* Lu7Pd2Te2 (space group Imm2), r2SCAN structure, axes a < c < b: r2SCAN + spin-orbit coupling + Boltzmann transport with a constant relaxation time (remark: the same calculation in r2SCAN missed its lab check on Hall coefficients for a constant mean free path; so anisotropic that a polycrystal's value can lie far from the mean) normal Hall coefficient at 295 K (low field along a, negative for n-type conduction) -2.83 ×10⁻¹⁰ m³/C, weak-field ordinary Hall coefficient at 295 K with the magnetic field along the b axis -5.20 ×10⁻¹⁰ m³/C, 295 K low-field ordinary Hall coefficient (B along c, electrons negative, holes positive) -2.88 ×10⁻¹⁰ m³/C, directionally averaged low-field Hall coefficient R_0 at T = 295 K -3.64 ×10⁻¹⁰ m³/C
* ordered Hf0.5Zr0.5O2 (space group Pc), tungsten–hydrogen complex (W(Hf)–H(i)), spin magnetic moments of 1 and 0 μB in charge states -2 and -3, respectively, metastable in charge state -3: DD-r2SCAN (remark: such values missed their lab check) vertical electron photoionization energy of the defect in charge state -3 1.38 eV
* initially clean Mo(110) surface with N at a coverage of 1.2 × 10¹⁴ cm⁻², recoil ejection of Mo from the surface, Mo kicked along the outward surface normal, bonded to the surface by 10 Mo-Mo and 1 Mo-N bonds, 1.10 Å beneath the topmost atom, 0.84 nm² supercell, T = 0 K: PBEsol on r2SCAN geometries (remark: the same calculation in r2SCAN missed its lab check on differences between elements' cohesive energies) energy to remove a neutral Mo atom to infinity without relaxation 8.77 eV
* non-crystalline In-Ga oxide of metal composition In:Ga = 3:1, O atom (bonded to 3 In and 1 Ga; 3.78 Å from the defect) at an O vacancy (charge 0; the missing O was bonded to 3 In and 1 Ga; nearest metals In at 1.8 Å, In at 2.0 Å, Ga at 2.1 Å, In at 2.7 Å and Ga at 3.7 Å): HSE06 on r2SCAN geometries (remark: such values missed their lab check; a learned potential made the glass; it may ionize in a larger cell) ¹⁷O QCC (C_Q) 1.93 MHz
* wurtzite GaN, lithium–silicon complex (Li(Ga)–Si(Ga)), charge 0, spin 1/2, about Cs symmetry, nucleus: Ga with 4 N at 1.93 to 1.96 Å, 1.94 Å from the atom with the most spin, mean of 2 alike: DD-PBE0 on HSE06 geometries (remark: the isotropic part lacks core polarization) gallium-69 contact hyperfine constant -89.7 MHz, Ga-69 dipolar hyperfine constant A_dip (A∥ = A_iso + 2A_dip) 0.70 MHz
* gaseous Re(NH2NH)Cl4: ωB97M-V//ωB97X-D3(BJ) 2S+1 (ground state) 3
* reaction CH3OH* → CH3* + OH* on Rh(211) precovered with 1.7 (MeCp) per nm², periodic surface cell of 1.78 square nanometres: optB88-vdW//rev-vdW-DF2 (remark: not checked against measurements; the layer has a lower arrangement that the search missed) reaction energy with each species adsorbed separately -0.93 eV
* shorted metal-ferroelectric-metal structure of Pca2_1 Hf0.5Zr0.5O2(001) with Ti-terminated TiN(111) as top and bottom electrodes, 8 cation planes thick, ordered alloy, rock-salt TiN strained to fit the film, abrupt single-domain model, polarization counted from cubic fluorite, with Sc in place of all the outermost cations and 1/2 O removed for each outermost cation at its top interface, polarized toward the top interface: PBEsol on r2SCAN+rVV10 geometries (remark: the same calculation in HSE06 missed its lab check; a band edge may be pinned at the Fermi level; electrons in the film probably pin an interface's barrier; the film became distorted at an interface) electron Schottky barrier height with polarization pointing away from the interface 0.68 eV, Schottky barrier for electrons Φ_Bn (P toward the contact) 0.31 eV, p-type SBH (polarization away from the interface) 3.34 eV, Schottky barrier for holes Φ_Bp (P toward the contact) 3.71 eV
* the aqueous oxidation of the Ge-Ge bond of Ge(OH)3-GeH3 (a cluster model of germanium) by peracetic acid with HF, 3 further explicit waters, etchant at 1 mol/L, its parts already together, multistep oxidation: PBE0-D3(BJ)/SMD//B3LYP-D4 (remark: this method missed its lab check; ωB97M-V's barriers for Ge and SiGe are far above those from measured etch rates) Gibbs free energy barrier at 25 °C (largest rise from the reactants or any preceding minimum) 87.0 kJ/mol, log10 of the Eyring rate constant per bond (s⁻¹) at 25 °C and 1 M preassociated etchant -2.4
* a free-standing (001) film of 6 cation layers cut from polar orthorhombic (Pca21) HfO2, polar axis c, 1×2 cell, with 2 × (OH⁻ added on the positive face and H⁺ added on the negative face), doped with 1 La for Hf and 1 interstitial H per 52 Å² cell, dopants in the outermost cation layer at the polarization's positive face: r2SCAN+rVV10 (remark: not checked against measurements; includes a lasting rearrangement of the host) average bond-vector change from doping in cation layer 1, counting from the positively polarized face 0.32 Å, average bond-vector change from doping in cation layer 2, counting from the positively polarized face 0.16 Å, average bond-vector change from doping in cation layer 3, counting from the positively polarized face 0.05 Å, average bond-vector change from doping in cation layer 4, counting from the positively polarized face 0.02 Å, average bond-vector change from doping in cation layer 5, counting from the positively polarized face 0.01 Å, average bond-vector change from doping in cation layer 6, counting from the positively polarized face 0.00 Å
* α-quartz SiO2(10-10) with 7.6 vicinal silanols per nm², etch step (*O)2SiF2 + HF(g) + NH3(g) → (*O)SiF3 + *OH + NH3(g) (HF breaking the Si-O back bond, with NH3 as the proton's relay; once the site has reacted with 1 HF), lateral cell size: 1.31 nm²: transition-state theory on rev-vdW-DF2//r2SCAN+rVV10 (remark: r2SCAN+rVV10 missed its lab check on barriers; a lower path may exist; a proton is already shared or passed in the adsorbed state; the products lie above the transition state) log10 of the elementary-step rate constant in s⁻¹ from the adsorbed state at T = 25 °C -4.5, log10 of the elementary-step rate constant in s⁻¹ from the adsorbed state at T = 250 °C 3.1, log10 of the elementary-step rate constant in s⁻¹ from the adsorbed state at T = 600 °C 7.2
* interfacial Si dangling bond (C₃ back-bonds) at nitrided SiO2 on polar 4H-SiC, 0.7 Å into the 4H-SiC from interface 1, the Si face, (0001), of 4H-SiC against nitrided SiO2, total charge 0, reaction: Si• + HCl → Si-Cl + H: RPBE (remark: one path at one site in one model; not checked against measurements) initial-state energy, E_IS, with the lone neutral dangling bond and HCl in the gas phase as the energy zero 1.44 eV, E_TS − E(DB⁰) − E(HCl, gas) 1.71 eV, final-state energy relative to the isolated neutral dangling bond and gas-phase HCl 1.32 eV, reaction energy from isolated reactants to isolated products 0.96 eV
* vapor-phase conversion of Ta(CH3O)5 and Al(CH3)3 into Ta(CH3O)4(CH3) and Al(CH3O)(CH3)2 by exchange of ligands: collision-limit rate theory on r2SCAN-D4//ωB97X-D3(BJ) (remark: not checked against measurements; no saddle was found, and the real rate may be far lower; the pair may be trapped as a complex) log10 of an upper limit on the rate constant (cm³ molecule⁻¹ s⁻¹) at 100 °C in the high-pressure limit -9.7, log10 of an upper limit on the rate constant (cm³ molecule⁻¹ s⁻¹) at 200 °C in the high-pressure limit -9.6, log10 of an upper limit on the rate constant (cm³ molecule⁻¹ s⁻¹) at 300 °C in the high-pressure limit -9.6, log10 of an upper limit on the rate constant (cm³ molecule⁻¹ s⁻¹) at 400 °C in the high-pressure limit -9.5
* Mo(CO)6(ads) on clean Cu(100), adsorbed without dissociation, 0.99/nm²: r2SCAN+rVV10 (remark: at best metastable, as a reacted form is lower in r2SCAN+rVV10) energy cost of deforming the surface to its adsorbed geometry 0.15 eV, adsorbate deformation energy 2.08 eV, interaction energy of adsorbate and substrate frozen in their adsorbed geometries -3.14 eV, nonlocal correlation contribution to the adsorption energy (dispersion) -0.89 eV
* amorphous indium gallium zinc oxide with an atomic ratio of In:Ga:Zn = 1:1:4, Zn atom (bonded to 4 O; 3.82 Å from the defect) at an O vacancy with one H 3.8 Å away (charge -1; as H on metal; the missing O was bonded to 1 In, 1 Ga and 2 Zn; the metals nearest to the vacant site are Zn at 1.6 Å, In at 1.6 Å, Zn at 2.1 Å, Zn at 2.4 Å and Ga at 2.9 Å): r²SCAN (remark: such values missed their lab check; a learned potential made the glass; it may ionize in a larger cell; metals trap two of the electrons, and in HSE06 such forms are almost never as stable as charge +1) ⁶⁷Zn quadrupolar coupling constant C_Q -15.0 MHz, quadrupolar asymmetry parameter η_Q 0.67
* cubic In2O3, gallium–vacancy complex (Ga(In)–Vac(In)), In sites: CN = 6 to O, d_avg = 2.19 Å, and CN = 6 to O, d_avg = 2.19 Å, M = 0 μB (q = -1), 1 μB (q = -2), metastable at q = -1: HSE06 (remark: one charge is never the lowest (negative U)) (2−/−) defect level above the top of the valence band 2.23 eV, (2−/−) defect level below the bottom of the conduction band 0.38 eV
* amorphous In-Ga oxide (In:Ga = 1:2), Ga atom (bonded to 5 O; 2.66 Å from the defect) at an O vacancy holding one H (charge +1; as H on metal; the missing O was bonded to 2 Ga; nearest metals Ga at 1.8 Å, Ga at 2.0 Å, Ga at 2.7 Å, In at 3.3 Å and In at 3.6 Å): r²SCAN (remark: such values missed their lab check; a learned potential made the glass) ⁷¹Ga C_Q 16.3 MHz, quadrupolar asymmetry parameter η_Q 0.12
* a single Ni adatom on bare InP(110): HSE06//r2SCAN+rVV10 (remark: the same calculation in r2SCAN+rVV10 missed its lab check on barriers; the adatom is metastable, as it's lower once it enters or rearranges the surface; it lies within the top layers, so is no ordinary adatom) ΔE_hop, easy direction 0.555 eV, surface migration energy by the hopping mechanism, second easiest direction 1.067 eV
* HF(ads) on Si-terminated t-MoSi2(112) (F precoverage = 16.9 nm⁻²), periodic surface cell of 1.24 square nanometres: rev-vdW-DF2 (remark: the surface itself rearranges; the layer has a lower arrangement that the search missed; may include a further rebuilding of the surface) Bader charge on the adsorbate (net) 0.00 e, adsorption-induced work function shift Δφ 0.02 eV, wavenumber of the stiffest harmonic adsorbate mode 3827 cm-1
* ZnO (space group P6_3mc), Na interstitial at the c-type screw TD, b = [0001], line direction [0001], lowest-energy core found, one defect every 10.4 Å along the line: r²SCAN nearest-neighbour distance of Na in the bulk, charge state +1 2.15 Å, net charge on the sodium atom from Löwdin population analysis, for the bulk defect with total charge +1 0.68 e
* Ta(110) at a terrace loading of 7.3 F/nm², etch step *TaF3 + *F → TaF4(g) (the Ta is an adatom, and takes F from the terrace), in-plane supercell area: 1.23 nm2: rev-vdW-DF2//r2SCAN+rVV10 (remark: not checked against measurements; its electronic state is in doubt) barrier height measured from the initial state of the reaction path 0.31 eV
* non-crystalline Ga-Zn oxide of metal composition Ga:Zn = 1:5, Zn atom (bonded to 5 O at 2.00 to 2.21 Å), quenched, defect-free, sample ID 3: r2SCAN with semicore states (remark: such values missed their lab check; a learned potential made the glass) ⁶⁷Zn quadrupolar coupling constant C_Q 16.6 MHz
* otherwise clean Si(001)-2×1, with its top layer of Ge, band of the wag of SiH2 bonded to two Ge (one mode per cell) at the reacting site before the step SiH2* → SiH* + H* (bridging neighbouring atoms of two dimers in one row (Ge and Ge)), 2.4 nm² cell: rev-vdW-DF2 (remark: not checked against measurements) integrated IR absorption intensity per cell, polarised along the surface normal 0.2 km/mol
* attack of HF(aq) that breaks the Si–N bond of Si(NH2)2(OH)-NHSiH3 (a cluster representing silicon nitride), etchant 1 mol dm⁻³, 1 additional explicit solvent water, associative mechanism: PBE0-D3(BJ)/SMD//B3LYP-D4 (remark: this method missed its lab check; the change with temperature is unreliable; probably overstates the barrier, as another protonated group would leave first; ωB97M-V's Si-N barriers are far below those from measured etch rates) log10 k (Eyring, per bond, k in s⁻¹, 80 °C, 1 M etchant) 2.5